Within RPBE, W diffusion along the (10-13)[1-210] symmetric tilt grain boundary in hcp Ru (remark: the same calculation in r2SCAN missed its lab check) is found to have a migration barrier of the pair of substitutional W and a vacancy on Ru sites (along [1-210]) of 1.21 eV and a migration barrier of the pair of substitutional W and a vacancy on Ru sites (along [30-3-2]) of 2.80 eV.